Calculated properties

Compound & Case & Theory & Remark & Result & experimental value \\
\hline
trigonal Sm$_{2}$O$_{2}$Se (01$\bar{1}$1) with a tetragonal RbAgO (110) overlayer & - & r2SCAN+rVV10 & - & W$_{sep}$ 0.49 J m-2; smallest cross-interface atomic separation 2.47 angstrom; interfacial dipole shift -2.16 eV & - \\
Hg$_{0.0625}$Zn$_{0.9375}$S$_{0.8125}$Te$_{0.1875}$/GaAsP (P content 43.75%) heterojunction, (110) orientation, at the in-plane lattice constant of Ge & - & HSE06 with spin–orbit coupling & - & band offset VBM(first layer) − VBM(second layer) -0.697 eV; calculated band gap E$_{g}$ of the first layer 2.085 eV; calculated band gap E$_{g}$ of the second layer 1.595 eV & - \\
amorphous Al$_{0.8}$Ta$_{0.2}$O$_{1.24}$N$_{0.31}$ in contact with 4H-SiC & - & r2SCAN with hybrid band edges & a learned potential made the glass; this method failed a lab check: barrier for electrons & conduction-band offset ΔE$_{c}$ (insulator minus the semiconductor) 0.691 eV & - \\
crystalline PtTa–amorphous alumina interface, interfacial oxygen 4.5 nm⁻² & - & DFT (r2SCAN) & a learned potential made the glass; this method failed its lab check & effective work function of the metal on the dielectric 4.707 eV & - \\
orthorhombic yttrium fluoride (010) with a tetragonal Zr$_{2}$Ni (101) overlayer & - & r2SCAN+rVV10 & this method failed a lab check: work of separation & W$_{sep}$ 0.93 J m-2 & - \\
AlAs0.5Sb0.5/MgS0.75Te0.25 on InP(110) & - & HSE06 with spin–orbit coupling & this method failed a lab check: barrier for electrons & band offset CBM(second layer) − CBM(first layer) -0.045 eV & - \\
sodium (110)/B-terminated ditantalum boride (001) stack & - & r2SCAN+rVV10 & - & W$_{sep}$ 1.52 J m-2; work of adhesion W$_{ad}$ (at most 2γ_metal) 0.53 J m-2; contact angle (CA) 0 deg; interfacial spacing d 2.22 angstrom & - \\
As in place of Si at the interface of Y3Si5(0001) on Si(111) & 1.3×10¹⁴ per cm² & DFT (r2SCAN) & a lone dopant may differ; an idealized interface; this method failed its lab check & energy difference ΔE (Si site in the bulk-like region of Y$_{3}$Si$_{5}$ minus main interfacial site) -0.59 eV & - \\
Sr$_{3}$Al–amorphous alumina interface & - & DFT (r2SCAN) & a learned potential made the glass & vacuum WF of the gate electrode with the dielectric removed 2.622 eV & - \\
Cmcm YGe3(010) on P4/nmm CaHI(001) & - & r2SCAN+rVV10 with HSE06 band edges & this method failed a lab check: a barrier's change between two metals on one substrate & Φ$_{Bn}$ 0.09 eV; Φ$_{Bp}$ 3.83 eV & - \\
rhombohedral germanium telluride (11$\bar{2}$0) with a tetragonal BaNb$_{7}$O$_{9}$ (001) overlayer & - & r2SCAN+rVV10 & - & smallest cross-interface atomic separation 2.85 angstrom; interfacial dipole shift -1.40 eV & - \\
scheelite calcium tungstate (112) covered by monoclinic lutetium niobate (010) & - & r2SCAN+rVV10 with HSE06 band edges & - & band offset VBM(film) − VBM(substrate) -0.05 eV; band offset CBM(film) − CBM(substrate) -0.43 eV & - \\
tetragonal HgCdTe$_{2}$ (100) [zincblende (110)] with a η′-Cu$_{6}$Sn$_{5}$ (001) overlayer & - & r2SCAN+rVV10 & this method failed a lab check: work of separation & W$_{sep}$ 0.81 J m-2 & - \\
rhombohedral indium monoselenide (0001) with a cubic nickel monoaluminide (111) overlayer & - & r2SCAN+rVV10 & - & smallest cross-interface atomic separation 2.28 angstrom; interfacial dipole shift 0.04 eV & - \\
cubic bismuth orthosilicate (110) covered by silicon carbide (110) (F$\bar{4}$3m) & - & r2SCAN+rVV10 with HSE06 band edges & - & band offset VBM(film) − VBM(substrate) 1.73 eV & - \\
cubic carbon (111) with a hexagonal tantalum disulfide (0001) overlayer & - & r2SCAN+rVV10 & - & smallest cross-interface atomic separation 1.92 angstrom & - \\
CsCl-type SmRh (110)/zinc-blende zinc telluride (110) interface & - & r2SCAN+rVV10 with HSE06 band edges & this method failed a lab check: a barrier's change between two metals on one substrate; 4f levels left out & Φ$_{Bn}$ 0.83 eV; Φ$_{Bp}$ 1.21 eV & - \\
PbI2 on BiITe & - & r2SCAN+rVV10 with HSE06 band edges & this method failed a lab check: barrier for holes & band offset VBM(bottom layer) − VBM(top layer) 1.008 eV & - \\
hexagonal beryllium oxide (10$\bar{1}$0) with a rhombohedral bismuth (0001) overlayer & - & r2SCAN+rVV10 & this method failed a lab check: work of separation & W$_{sep}$ 0.32 J m-2 & - \\
silicon carbide (110) (F$\bar{4}$3m) covered by tetragonal tellurium dioxide (101) & - & r2SCAN+rVV10 with HSE06 band edges & - & band offset VBM(film) − VBM(substrate) -1.30 eV; band offset CBM(film) − CBM(substrate) 0.60 eV & - \\
rhombohedral ZnPdF$_{6}$ (01$\bar{1}$2) with a fcc platinum (111) overlayer & - & r2SCAN+rVV10 & - & smallest cross-interface atomic separation 2.12 angstrom; interfacial dipole shift -2.06 eV & - \\
YCu2 on α-Ga2O3(0001) & - & r2SCAN with HSE06 band edges & this method failed its lab check & Φ$_{Bn}$ 0.32 eV; Φ$_{Bp}$ 4.31 eV & - \\
vanadium (110)/WSSe monolayer (Se side down) contact & - & r2SCAN+rVV10 with HSE06 band edges & this method failed a lab check: a barrier's change between two contacts, against spectra & Φ$_{Bn}$ 0.98 eV; Φ$_{Bp}$ 0.95 eV & - \\
δ-Ni$_{2}$Si (100) with an AlB2-type yttrium disilicide (10$\bar{1}$1) overlayer & - & r2SCAN+rVV10 & - & W$_{sep}$ 3.09 J m-2; smallest cross-interface atomic separation 2.24 angstrom; contact potential difference -0.46 eV & - \\
cubic lead selenide (110) covered by monoclinic scandium niobate (110) & - & r2SCAN+rVV10 with HSE06 band edges & - & band offset VBM(film) − VBM(substrate) -3.63 eV & - \\
Ta(110) on LaOBr(001) (matlockite structure) & - & r2SCAN+rVV10 & - & interfacial spacing d 2.30 angstrom & - \\
I4/mmm HfH2(112) on Fm-3m SrPo(100) & - & r2SCAN+rVV10 & - & smallest cross-interface atomic separation 2.62 angstrom; interfacial dipole shift 0.67 eV & - \\
cubic cobalt aluminide (111)/chalcopyrite CaGeN$_{2}$ (110) interface & - & r2SCAN+rVV10 with HSE06 band edges & this method failed a lab check: a barrier's change between two metals on one substrate & Φ$_{Bn}$ 2.31 eV; Φ$_{Bp}$ 1.70 eV & - \\
cubic iridium (100) with a cubic magnesium aluminate (100) overlayer & - & r2SCAN+rVV10 & this method missed its lab check & out-of-plane high-frequency dielectric constant of the film 2.94 & - \\
rhodium (111)/anatase-structured titanium dioxide (001) stack & - & r2SCAN+rVV10 with HSE06 band edges & - & Φ$_{Bn}$ 0.61 eV & Rh on TiO2 (rutile): Schottky barrier for electrons 0 eV (n-type, in hydrogen atmosphere) \\
amorphous Zr$_{0.7}$Nb$_{0.3}$O$_{1.31}$N$_{0.56}$ in contact with 4H-SiC & - & dielectric-dependent PBE0 & a learned potential made the glass & calculated band-gap energy of the gate insulator 3.420 eV & - \\
lead (111)/lithium carbonate (001) stack & - & r2SCAN+rVV10 & this method failed a lab check: a work of adhesion's change between two substrates & W$_{sep}$ 0.29 J m-2; work of adhesion W$_{ad}$ (at most 2γ_metal) 0.29 J m-2; contact angle (CA) 113 deg & - \\